Calculated properties

r2SCAN+U run on PuAgRb2Br6 in P21/c finished: depth of the opposite-spin VBM below the overall VBM = 0.41 eV, opposite-spin CBM relative to the overall CBM = 1.59 eV
r2SCAN+U run on MoCr2YO6 in R3 finished: depth of the opposite-spin VBM below the overall VBM = 0.42 eV, opposite-spin CBM relative to the overall CBM = 0.95 eV
r2SCAN+U run on ZnCrPuO6 in P-31c finished: depth of the opposite-spin VBM below the overall VBM = 0.89 eV, opposite-spin CBM relative to the overall CBM = 0.39 eV
r2SCAN+U run on K3PuV2O8 in C2/m finished: depth of the opposite-spin VBM below the overall VBM = 2.60 eV, opposite-spin CBM relative to the overall CBM = 0.21 eV